At the r2SCAN meta-GGA level, titanium palladium gallium antimonide (Ti2Pd2GaSb) [Pmn21] shows a calculated band gap of 0.59 eV.
According to r2SCAN0, Ca3Cu2Hg2P4 [P-3m1] (remark: doubtful) has a calculated band gap of 1.55 eV.
At the DFT (PBEsol) level, nickel bismuth fluoride (NiBiF5) [C2/c] (spins up-up-down-down) shows a calculated band gap of 1.16 eV.
According to HSE06 hybrid DFT, strontium titanium cobalt oxide (Sr4TiCoO8) [Cmmm] (at 4 GPa) has a calculated band gap of 2.31 eV.
According to DFT-LDA, cubic potassium niobate (-0.5% uniaxial strain along [001]) has a calculated band gap of 1.54 eV.
At the r2SCAN meta-GGA level, ZrTa5B6 [C2/m] shows a calculated band gap of 0.00 eV.
At the SG4 level, Pd3Si [Pm-3m] shows a calculated band gap of 0.00 eV.
At the HSE06 hybrid DFT level, the Ru-Ni-Al compound Ru4NiAl5 [C2/m] (-3% uniaxial strain along [010]) shows a calculated band gap of 0.00 eV.